Crystal & Space group & Theory & Result \\
\hline
monoclinic FeMn4Sb5 & C2/c & r2SCAN & site magnetic moment (max.) 3.82 Bohr magnetons; magnetization 0.96 T; magnitude of the spin polarisation of the Fermi-level density of states 6 %; energy by which FM order is favored over the best competing order 67 meV per magnetic atom \\
monoclinic AlO8RbSe2 & C2/m & HSE06 & theoretical energy band gap 5.6 eV \\
Sr2CrMoO6 & Fm-3m & PBE & V/N 12 Å^3/atom \\
monoclinic Al11Tc4 & C2/m & r2SCAN & V/N 14 Å^3/atom \\
LaAuSn & F-43m & r2SCAN & r2SCAN electronic dielectric constant 25.07 \\
double perovskite Br6Cs2NaSc & - & r2SCAN+rVV10 & B_0 22 GPa \\
NbB & I41/amd & the RPA on formation and cohesion (on PBEsol's orbitals) & formation energy in the random phase approximation -0.83 eV/atom \\
tetragonal CdMn4Se5 & I-4 & r2SCAN+rVV10 & maximal altermagnetic spin-splitting energy 0.24 eV; mean altermagnetic spin-splitting energy ⟨ΔE⟩ 0.057 eV; energy by which the lowest altermagnetic ordering is favored over its best non-AM competitor 3.2 meV per magnetic atom \\
orthorhombic As2Rb2W & Ibam & r2SCAN & V/N 33 Å^3/atom \\
cubic Ba2BiInO6 & Fm-3m & HSE06 & theoretical energy band gap 0.9 eV \\
monoclinic AsTeTh & P21/c & PBE & E_form -1.2 eV/atom \\
orthorhombic CrGaO4V & Imma & PBE+U & total magnetic moment per atom 0.0 μB/atom \\